Calculated properties

Sc6ZnGeN8 in P-42m / DFT-r2SCAN / electron band mass 0.45 m₀
HgGaAlTeS2Se in P1 / DFT-PBEsol / electron band mass 0.16 m₀
Cs2TiCl4Br2 in C2/m / DFT-r2SCAN (remark: doubtful) / electron band mass 3.25 m₀
NaAlS2 in R-3m / vdW-DF2 / electron band mass 0.20 m₀
barium sulfate in I41/amd / DFT (LDA) / electron band mass 0.52 m₀
LuScIn2N4 in R-3m / DFT-r2SCAN / electron band mass 0.20 m₀
ordered W0.5Mo0.5SeS in P1 / r²SCAN+D3(BJ) (remark: doubtful) / electron band mass 0.66 m₀
InGeS3 in C2/m / optB86b-vdW / electron band mass 0.30 m₀